MoW6 (Fmmm) was studied in HSE06, where its E_form equals 0.00 eV atom⁻¹. Hafnium incorporated on the vanadium sublattice in Pt3V (Pm-3m) (1 in 8) was studied in optB88-vdW (remark: doubtful: it includes the strain energy of another functional's geometry), where its substitutional energy equals -2.36 eV. Within DD-r2SCANH, Ru substituting for Si in beta-Y2Si2O7 (C2/m) (16.7% Ru) is found to have a computed widest band gap in the vicinity of the Fermi level of 4.978 eV and a computed energy of the lowest unoccupied state relative to the highest occupied state of 4.978 eV. Within HISS, a CuYOSe(100) slab (P4/nmm) (7.7 Å film) is found to have an ionization potential of 4.41 eV. Within GAM, phosphorus incorporated on the selenium sublattice in a sheet of Ta2PtS4Se2 (1 in 10) is found to have an electronic DOS in a window of about ±0.4 eV centered on the Fermi energy of 0.144 states/eV per atom. Within r2SCAN+rVV10, Zn substituting for Mg (site 1 of 2) in Mg3Sc9O2 (P-3m1) (1 in 6) is found to have a substitutional energy of -0.69 eV. ordered Zr0.5Ti1.5CS (P3m1) was studied in r²SCAN, where its computed bandgap equals 0.00 eV. Within TASK, PbAt2 (C2/m) is found to have a computed widest band gap in the vicinity of the Fermi level of 2.843 eV and a computed energy of the lowest unoccupied state relative to the highest occupied state of 2.843 eV. The (110) surface of MoAs2 (C2/m) (9.1 Å film) was studied in HSE06, where its computed bandgap equals 0.00 eV. As measured, bulk MoAs2 (C2/m) has a band gap of 0 eV (a metal, no gap). Sulfur incorporated on the chlorine sublattice in Cs4HClBr2 (P2/m) (1 in 4) was studied in r2SCAN+D4, where its total spin moment m_s of the cell equals 0.999 μ_B and its maximum local spin moment equals 0.871 μ_B. Tungsten at a substitutional site (site 1 of 2) in Ge-III (1 in 48) was studied in r²SCAN, where its total spin moment m_s of the cell equals 2 μ_B and its maximum local spin moment equals 1.308 μ_B. Hafnium incorporated on the zirconium sublattice in Nb3ZrC3 (R3m) (1 in 4) was studied in HSE06, where its substitutional energy equals -0.03 eV. Within TM, zinc incorporated on the aluminum sublattice in Al12W (Im-3) (1 in 24) is found to have an electronic DOS in a window of about ±0.4 eV centered on the Fermi energy of 0.387 states/eV per atom. an AuPd4Sc(100) slab (Cmmm) (6.0 Å film) was studied in r²SCAN, where its ⟨d_NN⟩ equals 2.750 angstrom, its height difference between the highest and lowest nuclei in the film equals 4.061 angstrom and its shortest interatomic contact equals 2.717 angstrom. Within PBEsol, the (111) surface of Sc6Sn2N (Fm-3m) (20.5 Å film) is found to have a computed bandgap of 0.00 eV. Indium incorporated on the lead sublattice (site 1 of 2) in Pb2ScLiO6 (R3) (7.14% In) was studied in PBEsol, where its computed widest band gap in the vicinity of the Fermi level equals 1.179 eV and its computed energy of the lowest unoccupied state relative to the highest occupied state equals 0.000 eV. A neutral Rh vacancy (site 1 of 3) in Sr2Rh4AgSn3 (P-4m2) (30-atom cell) was studied in r²SCAN, where its electronic DOS in a window of about ±0.4 eV centered on the Fermi energy equals 0.496 states/eV per atom. Within r²SCAN, a neutral missing oxygen atom in calcite-type TiBO3 (40-atom cell) (remark: doubtful: the cells may be in different spin or electronic states, so their differences needn't come from the stated change) is found to have an electronic DOS in a window of about ±0.4 eV centered on the Fermi energy of 0.164 states/eV per atom. Within r2SCAN+SOC, B11 TiAu (P4/nmm) is found to have an E_form of -0.51 eV atom⁻¹. A neutral S vacancy in Mn3Sn2S2 (R-3m) (28-atom cell) was studied in PBEsol, where its total spin moment m_s of the cell equals 20 μ_B and its maximum local spin moment equals 1.784 μ_B. a Ti2NbC3(11-20) slab (P-3m1) (9.2 Å film) was studied in LDA (remark: doubtful: it includes the strain energy of another functional's geometry), where its specific surface energy equals 4.09 J/m2. Within PBEsol, CdCs2AsH (P21/m) is found to have a conduction-band effective mass of 0.37 m₀. Within TM, a neutral missing tellurium atom in AlIn2Te4 (I-42m) (28-atom cell, from the pure elements) (remark: doubtful: it includes the strain energy of another functional's geometry) is found to have a formation energy of 1.04 eV. Ni3Co2 (I4/mmm) was studied in PBEsol (remark: doubtful: it relaxed to a cell whose proportions differ from the given one's by over 8%), where its electronic DOS in a window of about ±0.4 eV centered on the Fermi energy equals 1.145 states/eV per atom, its DOS spin polarization near E_F equals -66.28 %, its arithmetic mean of the Voigt and Reuss shear moduli equals 122.5 GPa, its modulus of elasticity (Hill average) equals 313.3 GPa, its elastic tensor component C11 equals 448.1 GPa and its elastic tensor component C12 equals 84.78 GPa. In the lab, Co0.4Ni0.6 (alloy, Fm-3m) shows a Young's modulus of 199.07 GPa (film, electrodeposited).